DFT results

OFR2 predicts that AgNCO (space group R3m) (in the unit cell of NaNCO) has a hole conductivity effective mass (directional harmonic mean) of 1.070 m_e.

r2SCAN meta-GGA predicts that V₃Cr₃Ge₂ (space group R32) has a volume of 12 Å³/atom.

r2SCAN meta-GGA predicts that Ni8Zn5HgGe2 (space group Cmmm) (+0.8% biaxial strain in the (001) plane) has a calculated Eg of 0.0 eV.

GGA-PBEsol predicts that Pd₄Cd₅ (space group C2/m) has a volume of 17 Å³/atom.